DFT results

## InBiO4 (No. 13)
r²SCAN results
m_e* (DOS): 0.13 m_e
effective conduction band density of states (300 K): 1.2e+18 cm⁻³
splitting between the lowest and second-lowest conduction bands: 3.26 eV
hole effective mass m_h*: 4.6 m_e
m_dh*: 9.5 m_e
valence band effective density of states N_v at 300 K: 7.4e+20 cm⁻³

## KCoBr2F (P21/m)
r2SCAN+U+rVV10 results
m_e* (DOS): 20 m_e
effective conduction band density of states (300 K): 2.3e+21 cm⁻³
separation between the lowest conduction band and the next one of the same spin: 0.00 eV
hole effective mass m_h*: 9.2 m_e
m_dh*: 8.3 m_e
valence band effective density of states N_v at 300 K: 6e+20 cm⁻³

## Dy2MoO6 (C2/c)
r²SCAN results
m_e* (DOS): 11 m_e
effective conduction band density of states (300 K): 8.9e+20 cm⁻³
splitting between the lowest and second-lowest conduction bands: 0.00 eV
hole effective mass m_h*: 2.3 m_e
m_dh*: 5.9 m_e
valence band effective density of states N_v at 300 K: 3.6e+20 cm⁻³

## ilmenite-type manganese metagermanate
r2SCAN+U results
m_e* (DOS): 0.32 m_e
effective conduction band density of states (300 K): 4.6e+18 cm⁻³
separation between the lowest conduction band and the next one of the same spin: 2.40 eV
hole effective mass m_h*: 3.7 m_e
m_dh*: 6.8 m_e
valence band effective density of states N_v at 300 K: 4.5e+20 cm⁻³

## CuSrPS4 (No. 82)
r2SCAN+rVV10 results
m_e* (DOS): 5.5 m_e
effective conduction band density of states (300 K): 3.2e+20 cm⁻³
splitting between the lowest and second-lowest conduction bands: 0.73 eV
hole effective mass m_h*: 4.4 m_e
m_dh*: 9.8 m_e
valence band effective density of states N_v at 300 K: 7.7e+20 cm⁻³

## SrPuO3 (strontium plutonate) (No. 74)
r²SCAN results
m_e* (DOS): 10 m_e
effective conduction band density of states (300 K): 8.4e+20 cm⁻³
separation between the lowest conduction band and the next one of the same spin: 0.13 eV
hole effective mass m_h*: 4.8 m_e
m_dh*: 7.9 m_e
valence band effective density of states N_v at 300 K: 5.5e+20 cm⁻³

## Rh2Mn3Se8 (No. 12)
r²SCAN results
m_e* (DOS): 0.92 m_e
effective conduction band density of states (300 K): 2.2e+19 cm⁻³
separation between the lowest conduction band and the next one of the same spin: 0.08 eV
hole effective mass m_h*: 1.0 m_e
m_dh*: 1.0 m_e
valence band effective density of states N_v at 300 K: 2.6e+19 cm⁻³

## La(SeO3)F (P21/c)
r²SCAN results
m_e* (DOS): 5.0 m_e
effective conduction band density of states (300 K): 2.8e+20 cm⁻³
splitting between the lowest and second-lowest conduction bands: 0.00 eV
hole effective mass m_h*: 5.1 m_e
m_dh*: 9.5 m_e
valence band effective density of states N_v at 300 K: 7.3e+20 cm⁻³

## Cr2Cs3O8H (No. 15)
r²SCAN results
m_e* (DOS): 10 m_e
effective conduction band density of states (300 K): 8e+20 cm⁻³
splitting between the lowest and second-lowest conduction bands: 0.00 eV
hole effective mass m_h*: 17 m_e
m_dh*: 20 m_e
valence band effective density of states N_v at 300 K: 2.2e+21 cm⁻³

## GaZnLiF6 (No. 102)
r²SCAN results
m_e* (DOS): 0.55 m_e
effective conduction band density of states (300 K): 1e+19 cm⁻³
splitting between the lowest and second-lowest conduction bands: 1.64 eV
hole effective mass m_h*: 3.1 m_e
m_dh*: 21 m_e
valence band effective density of states N_v at 300 K: 2.5e+21 cm⁻³

## SmNd2Cs3S6 (No. 12)
r2SCAN+rVV10 results
m_e* (DOS): 1.2 m_e
effective conduction band density of states (300 K): 3.4e+19 cm⁻³
splitting between the lowest and second-lowest conduction bands: 0.53 eV
hole effective mass m_h*: 1.1 m_e
m_dh*: 2.0 m_e
valence band effective density of states N_v at 300 K: 7e+19 cm⁻³

## Re2Cs3OCl10 (No. 139)
r2SCAN+rVV10 results
m_e* (DOS): 11 m_e
effective conduction band density of states (300 K): 8.7e+20 cm⁻³
separation between the lowest conduction band and the next one of the same spin: 0.71 eV
hole effective mass m_h*: 4.6 m_e
m_dh*: 4.9 m_e
valence band effective density of states N_v at 300 K: 2.7e+20 cm⁻³